vdW-DF2 run on AuNCO in Cmcm (remark: doubtful) finished: directionally averaged hole effective mass (harmonic mean) = 1.021 m₀
LDA run on tetragonal Y₂NbVO₈ in I4̄m2, #119 finished: formation energy referenced to the I41/amd phases of YVO₄ and YNbO₄ = 1.816 meV/atom